Simulation summary

## SiHBr2* → SiBr2* + H* on the Si-terminated Mo5Si3(110) surface
rev-vdW-DF2 results
Si-H distance in the transition state (breaking bond): 2.78 Å
magnitude of the transition state's imaginary frequency (rigid slab): 630 cm-1
net Bader charge on the adsorbate in the transition state: -0.82 e
zero-point correction to the forward barrier: -0.06 eV

## SiHF2* dissociation to SiF2* + H* at the (100) surface of iridium
rev-vdW-DF2 results
remark: the saddle is mainly another motion than the bond's breaking
Si-H distance in the transition state (breaking bond): 1.50 Å
magnitude of the transition state's imaginary frequency (rigid slab): 27 cm-1
net Bader charge on the adsorbate in the transition state: 0.40 e
zero-point correction to the forward barrier: -0.01 eV

## the reaction SiH3Cl* → SiH2Cl* + H* on Ru/Si-terminated CsCl-type RuSi(110) precovered with 6.2 CO per nm², 0.97 nm² cell
rev-vdW-DF2 results
Si-H distance in the transition state (breaking bond): 3.25 Å
magnitude of the transition state's imaginary frequency (rigid slab): 406 cm-1
net Bader charge on the adsorbate in the transition state: -0.31 e
zero-point correction to the forward barrier: -0.05 eV

## SiH4(ads) → SiH3(ads) + H(ads) on Si-terminated tetragonal MoSi2(112), CO-precovered at 9.7 nm⁻², in-plane cell area 1.24 nm²
rev-vdW-DF2 results
remark: the layer has a lower arrangement that the search missed; the surface itself rearranges; may include a further rebuilding of the surface
Si-H distance in the transition state (breaking bond): 1.90 Å
magnitude of the transition state's imaginary frequency (rigid slab): 230 cm-1
net Bader charge on the adsorbate in the transition state: -0.21 e
zero-point correction to the forward barrier: -0.01 eV

## the reaction SiH3Cl* → SiH2Cl* + H* on Ni/Si-terminated NiSi(111) precovered with 7.8 Ni per nm², 1.16 nm² cell
rev-vdW-DF2 results
remark: the saddle is mainly another motion than the bond's breaking
Si-H distance in the transition state (breaking bond): 1.76 Å
magnitude of the transition state's imaginary frequency (rigid slab): 205 cm-1
net Bader charge on the adsorbate in the transition state: -0.16 e
zero-point correction to the forward barrier: -0.03 eV

## H transfer to the surface (SiH3Cl* → SiH2Cl* + H*) on the Si-terminated NiSi2(111) slab with a preadsorbed Cl layer of 9.5 atoms nm⁻², in-plane cell area 1.15 nm²
rev-vdW-DF2 results
remark: the surface itself rearranges; the layer rearranges into a higher form than its reference, and a lower one may exist
Si-H distance in the transition state (breaking bond): 2.00 Å
magnitude of the transition state's imaginary frequency (rigid slab): 997 cm-1
net Bader charge on the adsorbate in the transition state: -0.17 e
zero-point correction to the forward barrier: -0.07 eV

## SiH2CH3–H bond-breaking step SiH3CH3* → SiH2CH3* + H* on Si-terminated TaSi2(10-12) with 3.9 N(CH3)2 nm⁻² preadsorbed, in-plane cell area 1.53 nm²
rev-vdW-DF2 results
remark: the surface itself rearranges; the layer rearranges into a higher form than its reference, and a lower one may exist; getting through the layer probably has a higher barrier
Si-H distance in the transition state (breaking bond): 2.14 Å
magnitude of the transition state's imaginary frequency (rigid slab): 303 cm-1
net Bader charge on the adsorbate in the transition state: -0.64 e
zero-point correction to the forward barrier: -0.06 eV

## the reaction SiH3N(CH3)2* → SiH2N(CH3)2* + H* on Si/Ti-terminated Ti5Si3(0001)
rev-vdW-DF2 results
remark: the program warned about an electronic state; it probably has a faster way to split
Si-H distance in the transition state (breaking bond): 2.00 Å
magnitude of the transition state's imaginary frequency (rigid slab): 332 cm-1
net Bader charge on the adsorbate in the transition state: -1.02 e
zero-point correction to the forward barrier: -0.08 eV

## the reaction SiHCl3* → SiCl3* + H* on Co/Si-terminated CoSi(100) precovered with 4.3 PF3 per nm², 1.17 nm² cell
rev-vdW-DF2 results
Si-H distance in the transition state (breaking bond): 2.21 Å
magnitude of the transition state's imaginary frequency (rigid slab): 333 cm-1
net Bader charge on the adsorbate in the transition state: -0.19 e
zero-point correction to the forward barrier: -0.08 eV

## the reaction SiHCl3* → SiCl3* + H* on Si-terminated C54-TiSi2(111) precovered with 8.8 CH3 per nm², 1.36 nm² cell
rev-vdW-DF2 results
remark: the barrier may be too high, as the path starts above the reactants' lowest state; the surface itself rearranges; the layer rearranges into a higher form than its reference, and a lower one may exist; may include a further rebuilding of the surface; a lower path, on which other bonds change too, may exist; the barrier may be too low, as DFT didn't follow the whole path
Si-H distance in the transition state (breaking bond): 2.28 Å
magnitude of the transition state's imaginary frequency (rigid slab): 541 cm-1
net Bader charge on the adsorbate in the transition state: -0.81 e
zero-point correction to the forward barrier: -0.11 eV

## SiH2Cl2* → SiHCl2* + H* step on RhSi(011) with Si termination, MnP prototype, axes b < a < c, and 10.1 F per nm² preadsorbed, in-plane cell area 1.58 nm²
rev-vdW-DF2 results
remark: the layer has a lower arrangement that the search missed; the surface itself rearranges; counts from the reactant's rearranged layer; may include a further rebuilding of the surface
Si-H distance in the transition state (breaking bond): 1.73 Å
magnitude of the transition state's imaginary frequency (rigid slab): 69 cm-1
net Bader charge on the adsorbate in the transition state: 0.17 e
zero-point correction to the forward barrier: -0.01 eV

## SiH3SiHSiH3–H bond-breaking step Si3H8* → SiH3SiHSiH3* + H* on Si-terminated NbSi2(10-12) with 7.8 CH3 nm⁻² preadsorbed, in-plane cell area 1.53 nm²
rev-vdW-DF2 results
remark: the barrier may be too high, as the path starts above the reactants' lowest state; the surface itself rearranges; the layer rearranges into a higher form than its reference, and a lower one may exist; may include a further rebuilding of the surface
Si-H distance in the transition state (breaking bond): 1.70 Å
magnitude of the transition state's imaginary frequency (rigid slab): 111 cm-1
net Bader charge on the adsorbate in the transition state: -0.24 e
zero-point correction to the forward barrier: -0.02 eV

## the reaction SiH4* + F* → SiH3* + HF* on Si-terminated PtSi(011) (axes b < a < c) precovered with 5.1 F per nm², 1.58 nm² cell
rev-vdW-DF2 results
remark: the barrier may be too high, as the path starts above the reactants' lowest state
Si-H distance in the transition state (breaking bond): 2.21 Å
H-F distance in the transition state (forming bond): 1.75 Å
magnitude of the transition state's imaginary frequency (rigid slab): 156 cm-1
net Bader charge on the adsorbate in the transition state: -0.03 e
zero-point correction to the forward barrier: -0.05 eV